DFT results

We ran r2SCAN on BaSrCoGe (Pm) (2 + 2 superlattice) and found that its average bond length from Sr to its 6 closest atoms is 3.178 Å and its average bond length from Ba to its 6 closest atoms is 3.282 Å.

We ran r2SCAN on Ba2La4FeCo (R3m) (2 + 2 superlattice) and found that its electronic DOS in a window of about ±0.4 eV centered on the Fermi energy is 1.120 states/eV per atom.

We ran PBEsol on Mg2PtCu3 (R-3m) and found that its electronic DOS in a window of about ±0.4 eV centered on the Fermi energy is 0.298 states/eV per atom.

We ran PET-MAD-S 1.6 (machine-learned potential) on Rb2Pb2AsBi (P3m1) and found that its bulk elastic modulus is 21 GPa.

We ran MACE-MPA-0 (machine-learned potential) on CoAgCu4 (C2/m) (2 + 2 superlattice) and found that its average volume per atom is 13 A^3/atom.

We ran PBEsol on ordered Ba0.5Sr0.5AuSi (P-6m2) (2 + 2 superlattice) and found that its formation energy is -0.6 eV/atom.

When ordered Cd0.5Hg0.5CN2 (R-3m) (1 + 1 superlattice) is calculated with PBEsol, the low-frequency dielectric constant is 15.

When B1 CdSe is calculated with LDA, the electronic DOS in a window of about ±0.4 eV centered on the Fermi energy is 0.320 states/eV per atom.

When ordered In0.25Ga0.25Al0.5Sb0.5As0.5 (P2) (1 + 1 superlattice) is calculated with PET-OMAD-S (machine-learned potential), the formation energy is 0.0 eV/atom.

When BeAlGaTe4 (I-4) (1 + 1 superlattice) is calculated with r2SCAN, the formation energy is -0.5 eV/atom.

When Pd2Pt2CoNi (P4mm) (1 + 1 superlattice) is calculated with HSE06, the total magnetic moment per atom is 0.8 μB per atom.

In experiments on BaO (rock salt, Fm-3m), the Poisson's ratio is 0.297 (298 K, adiabatic, Hill average of single-crystal constants, ultrasonic pulse), the longitudinal speed of sound is 4.523 km/s (298 K, adiabatic, Hill average of single-crystal constants, ultrasonic pulse), the transverse speed of sound is 2.43 km/s (298 K, adiabatic, Hill average of single-crystal constants, ultrasonic pulse) and the Debye temperature is 370 K (calorimetric, from very high temperature heat capacity). When NiAs-type BaO (P63/mmc) is calculated with r2SCAN, the C44 is 23.77 GPa, the isotropic Poisson ratio (VRH) is 0.324, the polycrystalline P-wave velocity is 4.291 km s⁻¹, the vt (polycrystal) is 2.189 km s⁻¹ and the Debye temperature ΘD from the average sound velocity is 266.6 K.

We ran PET-OMat-S (machine-learned potential) on Ti4GeBCP (P3m1) (1 + 1 superlattice) and found that its bulk elastic modulus is 150 GPa.

We ran AM05 on MgAuB4 (P6/mmm) (2 + 2 superlattice) and found that its electronic DOS in a window of about ±0.4 eV centered on the Fermi energy is 0.285 states/eV per atom.

We ran HSE06 on ZnInAsS (R3m) and found that its formation energy is -0.6 eV/atom.

We ran MGGAC on an atomically thin sheet of SnAt2 and found that its IP is 5.7 eV.

We ran r²SCAN+D3(BJ) on ZrSeS (P2/m) and found that its a is 6.042 Å, its unit cell dimension b is 3.725 Å, its lattice constant c is 6.448 Å, its volumetric mass density is 4.629 g/cm3, its mean distance to the closest neighbouring atom is 2.605 Å and its ∠(a, c) of the conventional cell is 91.13 degrees.

When SnSiC (I-4m2) is calculated with PET-OMat-S (machine-learned potential), the C44 is 38.57 GPa, the highest zone-center phonon frequency of the computed cell is 608.0 cm-1, the isotropic Poisson ratio (VRH) is 0.341, the HV (empirical estimate) is 5.218 GPa, the polycrystalline P-wave velocity is 5.260 km s⁻¹ and the vt (polycrystal) is 2.584 km s⁻¹.

We ran HSE06 on ordered Sc0.25Ga0.25In0.25Al0.25N (Pm) (1 + 1 superlattice) (remark: doubtful: the cells may differ in a second way, such as a distortion that only some of them made, so their differences needn't come from the stated change) and found that its E_onset (α = 10 μm⁻¹) is 4.140 eV.

We ran r2SCAN on OsRuN4 (Pmn21) (2 + 2 superlattice) and found that its calculated bandgap is 0.0 eV.

We ran GAM on NbGa (I41/amd) and found that its electronic DOS in a window of about ±0.4 eV centered on the Fermi energy is 0.351 states/eV per atom.

When AuAlSn (Pmmn) (2 + 2 superlattice) is calculated with HSE06, the electronic DOS in a window of about ±0.4 eV centered on the Fermi energy is 0.251 states/eV per atom.

When ordered NbCo2Al0.5Ga0.5 (P4/mmm) (1 + 1 superlattice) is calculated with PBEsol, the formation energy is -0.4 eV/atom.

We ran r2SCAN on PtAg3 (Pm-3m) (remark: doubtful) and found that its electronic DOS in a window of about ±0.4 eV centered on the Fermi energy is 0.258 states/eV per atom.